K2Na3Cl5 in I4/mmm, (100) surface, 4.2 Å film by DFT (r2SCAN) => specific surface energy 0.26 J m⁻²
In$_{2}$Te$_{2}$S in No. 8 by DFT (PBEsol) => calculated energy band gap 0.00 eV
ordered LiTa$_{0.5}$Nb$_{0.5}$O$_{3}$ in No. 148, (11$\bar{2}$0)-oriented surface, 5.2 Å thick film by DFT (PBEsol) => calculated direct gap E$_{g}$,dir 3.397 eV
SnPbTe$_{2}$ in No. 65, neutral lead-on-tin antisite defect (Pb$_{Sn}$), biaxially strained by -1% in the (110) plane ({100} in cubic notation), cell of 32 atoms, elemental reference states by DFT (PBE) (remark: doubtful: it includes the strain energy of another functional's geometry) => E$_{form}$ -0.14 eV
ordered Hf$_{0.5}$Ti$_{0.5}$N in No. 123, neutral interstitial nitrogen (N$_{i}$), 32-atom supercell, elemental reference states by DFT (PBEsol) => E$_{form}$ 2.33 eV
ordered Al$_{0.25}$In$_{0.75}$Se in No. 1, ultrathin sheet, 1-layer by DFT (LDA) => calculated energy band gap 1.55 eV
chalcopyrite GaCuSe$_{2}$, (110)-oriented surface, 7.8 Å thick film by DFT (PBE) => valence band maximum below the vacuum level 5.04 eV
NaLiTiMoO6 in R3 by DFT (PBEsol) => highest Γ-point phonon frequency of the simulation cell 892.2 cm-1, excess enthalpy over a mechanical mixture of R3 Li$_{2}$TiMoO$_{6}$ and R3 Na$_{2}$TiMoO$_{6}$ 16.88 meV/atom, hole effective mass (harmonic mean over directions) 2.550 mₑ
Cd2ZnS2Se in Cm, (010) surface, 8.0 Å film by revPBE (remark: doubtful: it includes the strain energy of another functional's geometry) => specific surface energy 0.27 J m⁻²
AlIn$_{2}$Sb$_{2}$As in No. 156, (11$\bar{2}$0)-oriented surface, 8.9 Å thick film by PET-OMAD-S (machine-learned potential) => specific surface energy 0.48 J m⁻²
ordered Sn$_{0.5}$Ge$_{0.5}$O$_{2}$ in No. 65, (010)-oriented surface, 10.0 Å thick film by SevenNet-0 (machine-learned potential) => specific surface energy 0.98 J m⁻²
RhPt3 in Pm-3m by DFT (PBEsol) => electronic DOS in a window of about ±0.4 eV centered on the Fermi energy 1.570 states/eV per atom, direction-averaged Drude plasma frequency 8.292 eV, ⟨ρλ⟩ (orientational average) 3.534 10⁻¹⁶ Ω m², mixing energy relative to Pt and Rh in the Fm$\bar{3}$m structure -8.453 meV/atom
zincblende GaN in No. 216, lead incorporated on the gallium sublattice (Pb$_{Ga}$), substituted fraction x = 1/16 by RPBE+D3 (remark: doubtful: it includes the strain energy of another functional's geometry) => substitution energy E$_{sub}$ 3.64 eV
ordered Sn$_{0.5}$Si$_{0.5}$O$_{2}$ in No. 20, neutral oxygen monovacancy (V$_{O}$) (site 2 of 2), 24-atom supercell, elemental reference states by PBEsol+D3(BJ) (remark: doubtful: it includes the strain energy of another functional's geometry) => E$_{form}$ 3.60 eV
ZnCdMgO$_{3}$ in No. 4, neutral zinc-on-cadmium antisite defect (Zn$_{Cd}$), supercell size: 24 atoms by DFT (PBEsol) => average outward displacement of the defect's nearest neighbors -0.173 Å, maximum atomic displacement in the host lattice 0.228 Å
ordered In$_{0.25}$Al$_{0.5}$Ga$_{0.25}$As$_{0.75}$Sb$_{0.25}$ in No. 8 by DFT (PBEsol) => formation energy -0.26 eV atom⁻¹
ordered Hf$_{0.5}$Zr$_{0.5}$SeTe in No. 10 by r2SCAN+D3(BJ) => electronic DOS in a window of about ±0.2 eV centered on the Fermi energy 0.081 states/eV per atom
ScAl5N6 in C2/m, (010) surface, 13.2 Å film by DFT (PBEsol) => valence band maximum below the vacuum level 4.69 eV
NbTiO$_{4}$ in No. 65, (100)-oriented surface, 9.9 Å thick film by DFT (PBEsol) => electron work function 4.80 eV
MoWTa in No. 156 by MACE-MPA-0 (machine-learned potential) => volume per atom 16.6 Å^3/atom
VTaF in No. 8 by PET-MAD-S 1.6 (machine-learned potential) (remark: doubtful: it relaxed to a cell whose proportions differ from the given one's by over 8%) => volume per atom 13.5 Å^3/atom
ZrGeSi$_{4}$N$_{8}$ in No. 12 by DFT (PBE) (remark: doubtful) => hole effective mass (harmonic mean over directions) 0.651 mₑ
AgMgSb in No. 119, with +1.2% equibiaxial strain applied parallel to (001) by PBE+D3(BJ) => electronic DOS in a window of about ±0.4 eV centered on the Fermi energy 0.165 states/eV per atom
AlGaInScO$_{6}$ in No. 146 by LAK (remark: doubtful: it includes the strain energy of another functional's geometry) => formation energy -2.77 eV atom⁻¹